Computed values

crystal  system  method  remark  result
a-SiO₂ surface at a coverage of 4.1 OH/nm²  band of the twist of CH2 bonded to C and Si (mixed with the rock of CH3 bonded to C; the lower in wavenumber of 2 such; one mode per cell) at the reacting site after the step O-H* + O-Si(nPr)Cl2* → (O)2Si(nPr)Cl* + HCl (earlier: Si(nPr)Cl3 binds at O-H and loses Cl as HCl), 1.5 nm² per periodic cell  GGA-PBEsol  such values missed their lab check in r2SCAN+rVV10; one small patch, and a learned potential made the glass; the product may have lower forms  harmonic vibrational wavenumber ν̃ 980 cm⁻¹
otherwise H-covered Si(001)-2×1  band of the antisymmetric Ge-H stretch of GeH3 bonded to Ge (2 modes per cell) at the reacting site after the step Ge2H6(g) → Ge2H5* + H* (at the two atoms of one dimer (bare Ge and bare Ge)), 2.4 nm² cell  rev-vdW-DF2  the product may have lower forms  harmonic vibrational frequency (intensity-weighted average) 2072 cm⁻¹
β-Si₃N₄(0001) surface terminated with 6.0 NH₂ and 6.0 NH per nm²  band of the C-H stretch of CH2 bonded to C and N (the higher in wavenumber of 2 such; one mode per cell) at the reacting site before the step N-Hf(NH2)(NEtMe)2* + NH3 → N-Hf(NH2)2(NEtMe)* + HNEtMe (earlier: Hf(NEtMe)4 binds at N-H and loses NEtMe as HNEtMe, then NH3 replaces the grafted group's NEtMe with NH2, releasing HNEtMe), 1.5 nm² per periodic cell  GGA-PBEsol  such values missed their lab check in r2SCAN+rVV10  harmonic vibrational wavenumber ν̃ 2958 cm⁻¹
pristine amorphous InGaZnO₄  band of the rock of CH3 bonded to Ga (2 modes per cell) at the reacting site after the step AlMe2* → AlMe* + Me* (earlier: AlMe3 monomer dissociates at its bond to Me), 1.2 nm² per periodic cell  rev-vdW-DF2  such values missed their lab check in r2SCAN+rVV10; one small patch, and a learned potential made the glass; the product may have lower forms  harmonic vibrational frequency (intensity-weighted average) 750 cm⁻¹
a-Al₂O₃ surface at a coverage of 7.2 OH/nm²  band of the Al-O stretch of O bonded to two Al and Hf (one mode per cell) at the reacting site after the step O-H* + HfCl4 → O-HfCl3* + HCl, 1.1 nm² per periodic cell  rev-vdW-DF2  such values missed their lab check in r2SCAN+rVV10; one small patch, and a learned potential made the glass; other bonds also changed, which the equation doesn't show; the product may have lower forms  harmonic vibrational wavenumber ν̃ 662 cm⁻¹